Computed values

amorphous GaZnO_x (Ga/Zn = 5/1), Ga atom (neighbours O at 1.92, 1.94, 2.01 and 2.11 Å; H at 1.71 Å; nearest metal Ga at 2.85 Å; 1.71 Å from the defect) at interstitial H (charge -1; as H on metal; nearest metals Ga at 1.7 Å, Zn at 1.7 Å, Ga at 3.0 Å, Ga at 3.1 Å and Ga at 3.2 Å); r²SCAN (remark: such values missed their lab check; a learned potential made the glass; usually not the lowest form at this charge; includes a lasting rearrangement of the glass); quadrupole coupling C_Q of ⁷¹Ga: 16.4 MHz; field-gradient asymmetry η: 0.59
a-InGaZnO (In:Ga:Zn = 1:4:1), Ga atom (bonded to 5 O; 3.34 Å from the defect) at an O vacancy holding one H (charge -1; as H on metal; the missing O was bonded to 1 In and 2 Ga; nearest metals In at 1.8 Å, Ga at 1.8 Å, Ga at 2.4 Å, Ga at 3.2 Å and Ga at 3.3 Å); LAK on r2SCAN geometries (remark: such values missed their lab check; a learned potential made the glass; metals trap two of the electrons, and in HSE06 such forms are almost never as stable as charge +1; the sign means little, as η is near 1); quadrupole coupling C_Q of ⁷¹Ga: -4.4 MHz
amorphous GaZnO_x (Ga/Zn = 2/1), Ga atom (bonded to 4 O; 2.99 Å from the defect) at interstitial H (charge -1; as a hydroxyl; nearest metals Ga at 2.5 Å, Zn at 2.5 Å, Zn at 2.5 Å, Ga at 3.0 Å and Ga at 3.0 Å); r²SCAN (remark: such values missed their lab check; a learned potential made the glass; metals trap two of the electrons; includes a lasting rearrangement of the glass); quadrupole coupling C_Q of ⁷¹Ga: -16.4 MHz; field-gradient asymmetry η: 0.79
amorphous InGaO_x (In/Ga = 1/5), Ga atom (bonded to 4 O; 2.74 Å from the defect) at interstitial H (charge -1; as a hydroxyl; nearest metals Ga at 2.4 Å, In at 2.6 Å, Ga at 2.7 Å, Ga at 2.9 Å and Ga at 2.9 Å); LAK on r2SCAN geometries (remark: such values missed their lab check; a learned potential made the glass; metals trap two of the electrons, and in HSE06 such forms are almost never as stable as charge +1); quadrupole coupling C_Q of ⁷¹Ga: -13.8 MHz
amorphous InGaO_x (In/Ga = 1/2), Ga atom (bonded to 4 O at 1.85 to 1.88 Å) (the lower in coupling of 2 such), defect-free, quenched sample 3; LAK on r2SCAN geometries (remark: such values missed their lab check; a learned potential made the glass); quadrupole coupling C_Q of ⁷¹Ga: -22.4 MHz
amorphous Ga₂O₃ (a-Ga₂O₃), Ga atom (bonded to 6 O at 1.92 to 2.16 Å), defect-free, quenched sample 5; LAK on r2SCAN geometries (remark: such values missed their lab check; a learned potential made the glass); quadrupole coupling C_Q of ⁷¹Ga: 13.8 MHz